DFT results

Within rev-vdW-DF2, an adlayer of atomic Ni on Al-terminated NiAl(100) (1.0 nm² cell) is found to have a work function (1.0 per nm²) of 4.38 eV, a mean Bader charge per adsorbate (1.0 per nm²) of -1.74 e, a work function (10.0 per nm²) of 4.94 eV, a mean Bader charge per adsorbate (10.0 per nm²) of -1.12 e, a work function (12.1 per nm²) of 4.96 eV and a mean Bader charge per adsorbate (12.1 per nm²) of -1.04 e.
An In atom (bonded to 6 O; 3.01 Å from the defect) at interstitial H (charge -1; as H on metal; nearest metals In at 1.9 Å, In at 1.9 Å, In at 2.3 Å, In at 3.0 Å and Zn at 3.6 Å) in indium zinc oxide (amorphous, 5 In per 1 Zn) was studied in LAK on r2SCAN geometries (remark: such values missed their lab check, which had only other elements; a learned potential made the glass; usually not the lowest form at this charge), where its quadrupole coupling C_Q of ¹¹⁵In equals -153 MHz.
Within rev-vdW-DF2, one Sc atom filling a monovacancy 2.2 Å beneath the W(110) surface (remark: this method missed its lab check on pure metals) is found to have a substitution energy (Sc taken from solid Sc, W returned to solid W) of 0.04 eV and a segregation energy (from the like site 4.4 Å deep, negative if this site is favored) of 0.06 eV.
An O atom (bonded to 2 In, 1 Ga and 1 Zn at 1.86 to 2.34 Å) in amorphous In-Ga-Zn oxide (In:Ga:Zn = 1:4:1) (defect-free, quenched sample 4) was studied in r2SCAN meta-GGA (remark: such values missed their lab check; a learned potential made the glass), where its quadrupole coupling C_Q of ¹⁷O equals -3.14 MHz and its field-gradient asymmetry η equals 0.58.
CoAl [Pm-3m] (in shear on (110) along [1-11], other stresses relaxed) was studied in r2SCAN meta-GGA (remark: run without spin, though a magnetic state lies lower at the highest stress), where its volume change (at 1.4% shear strain) equals 0.0 %, its volume change (at 3.5% shear strain) equals 0.1 %, its volume change (at 7% shear strain) equals 0.3 %, its volume change (at 10.5% shear strain) equals 0.7 %, its volume change (at 14% shear strain) equals 1.1 % and its volume change (at 17.5% shear strain) equals 1.5 %.
A Ga atom (bonded to 5 O; 2.74 Å from the defect) at interstitial H (charge -1; as a hydroxyl; nearest metals Ga at 2.4 Å, Ga at 2.5 Å, Ga at 2.7 Å, Ga at 2.8 Å and In at 3.2 Å) in indium gallium oxide (amorphous, 1 In per 2 Ga) was studied in LAK on r2SCAN geometries (remark: such values missed their lab check; a learned potential made the glass; it may ionize in a larger cell; metals trap two of the electrons, and in HSE06 such forms are almost never as stable as charge +1), where its quadrupole coupling C_Q of ⁷¹Ga equals 21.0 MHz.
Within HISS, the V_O–N_O complex in monoclinic hafnium oxide (3-fold Hf-coordinated O site (mean distance 2.08 Å) and 3-fold Hf-coordinated O site (mean distance 2.08 Å), total magnetic moment 1 μB for q = +2 and 0 μB for q = +1, metastable configuration for q = +1) (remark: one charge is never the lowest (negative U); this method missed its lab check) is found to have a transition level above valence band (+2/+1) of 2.53 eV and a transition level below conduction band (+2/+1) of 4.05 eV.
Within r2SCAN+rVV10 on rev-vdW-DF2 geometries, an ordered monolayer of the phosphonic acid C12H11O3P (R-PO(OH)2 → RPO3H* + H*, R = biphenyl-4-yl, H* on a surface anion) on clean rutile TiO2 (110) surface (molecules packed at 2.61 per nm², 1 to a cell) (remark: this kind of calculation missed its lab check; sensitive to the slab's thickness; such changes were mostly too negative) is found to have a change in work function on coating (the step in the vacuum level, with no band bending) of -1.23 eV.
Within HSE06 hybrid DFT, C on O's site next to La on Al's site in alpha-Al2O3 [R-3c] (charge +1, spin 1/2, about C1 symmetry, nucleus: O with 4 Al at 1.83 to 1.97 Å, 2.6 Å from the atom with the most spin) (remark: this charge is never the stable one) is found to have an isotropic ¹⁷O hyperfine coupling a of -24.2 MHz, an axial ¹⁷O hyperfine coupling b (A∥ = a + 2b) of -7.02 MHz, a quadrupole coupling eQVzz/h of ¹⁷O of 2.53 MHz, a field-gradient asymmetry η of 0.89, a net spin on the atom (in its Voronoi cell) of 0.043 electrons and a net s spin on the atom (in its PAW sphere) of 0.003 electrons.
The point defect Rh_Ga in ordered Ga0.75Al0.25P [P-43m] (ordered alloy) was studied in r2SCAN meta-GGA (remark: this charge state isn't settled), where its distance from the Rh atom to its nearest neighbour, P (charge 0) equals 2.29 Å, its displacement of the Rh atom from the lattice site (charge 0) equals 0.25 Å, its distance from the Rh atom to its nearest neighbour, P (charge -1) equals 2.33 Å and its displacement of the Rh atom from the lattice site (charge -1) equals 0.01 Å.
Within r2SCAN meta-GGA, an O atom (bonded to 2 In and 2 Zn; 3.93 Å from the defect) at an O vacancy holding one H (charge +1; as H on metal; the missing O was bonded to 3 In and 1 Zn; nearest metals In at 2.1 Å, Zn at 2.4 Å, In at 2.6 Å, In at 2.7 Å and In at 3.0 Å) in indium zinc oxide (amorphous, 2 In per 1 Zn) (remark: not checked against measurements; a learned potential made the glass; includes a lasting rearrangement of the glass; without the cell's charged background, about 0.2 eV higher per unit of positive charge; with the core hole its sign may differ) is found to have an initial-state O 1s binding-energy shift (relative to its element's mean in the defect-free film) of 0.65 eV and an initial-state O 1s binding-energy shift (relative to the same atom without the defect) of 0.28 eV.
The Zr_Ga–Zn_Ga complex in beta-gallium oxide (charge 0, on the Ga site with 6 O at 1.94 to 2.07 Å, atom: Zn with 6 O at 1.99 to 2.29 Å, part of the defect) was studied in r2SCAN meta-GGA, where its Bader charge of Zn (ground state) equals 1.38 e.